{"formula": "Co4Mn3Fe intermetallic", "sg": "Im-3m", "xc": "PBEsol+SOC", "remark": "doubtful: it includes the strain energy of another functional's geometry", "E_mix (ref. CoFe and CoMn, both Pm-3m) [meV per atom]": -0.595}